Computed values

formula	space group	system	theory	remark	result
the reaction Rh(hfac)(CO)2* → Rh(hfac)(CO)* + CO* on Rh(111) precovered with 11.4 Al per nm²	-	1.57 nm² cell, hfac: hexafluoroacetylacetonate	optB88-vdW//rev-vdW-DF2	the same calculation in rev-vdW-DF2 missed its lab check on clean surfaces' barriers; the surface itself rearranges; it may split as it lands; the layer has a lower arrangement that the search missed; the search may have missed a lower arrangement of the layer	activation barrier from the adsorbed reactant 0.59 eV
tin disulfide	P-3m1	1T, tension along [10-10], other stresses relaxed	r²SCAN+rVV10	-	gap between the layers (at 12.5% tensile strain) 2.855 Å
wurtzite gallium nitride	-	Fe–F complex (Fe_Ga–F_i), μ_tot(q = +1) = 3 μB, μ_tot(q = 0) = 4 μB, q = 0 in a metastable atomic configuration	HISS + one-dimensional multiphonon theory with HSE06 coupling	the same atoms are lower as another defect; may be a broken-symmetry spin state; the pair isn't bound at some charges; such values missed their lab check badly, and real capture can be far faster	direct multiphonon capture cross-section at 300 K (hole capture at charge 0) 4.6e-15 cm²
niobium phosphide	I41md	freestanding 0.66-nm-thick (112)-oriented thin film, 6 atomic planes, different top and bottom terminations (top: Nb), ordered array of 3.4 F adatoms per nm² on the upper surface	RPBE on rescaled r²SCAN geometries	this method missed its lab check on elements' work functions	work function (mean of the top and bottom faces) 4.33 eV